First-principles data

tetragonal (P4mm) KNbO3(001) sandwiched between NbO2-terminated SrNbO3(001) electrodes under short-circuit conditions, 17 cation planes thick, ending in KO, cubic perovskite SrNbO3 strained to fit the film, started as one domain, polarity named as it started, at the interface that the polarization points away from / r2SCAN+rVV10 (remark: not checked against measurements; the film split into two opposed domains, so its polarization and field are only means) / surface density of contacts between the film's K and the electrode's Nb: 25.4 per nm² / minimum K(film)–Nb(electrode) interatomic distance d_min: 3.47 angstrom / average length of interfacial contacts between K atoms of the film and Nb atoms of the electrode: 3.47 angstrom / surface density of contacts between the film's K and the electrode's Sr: 6.3 per nm² / minimum K(film)–Sr(electrode) interatomic distance d_min: 4.05 angstrom / average length of interfacial contacts between K atoms of the film and Sr atoms of the electrode: 4.05 angstrom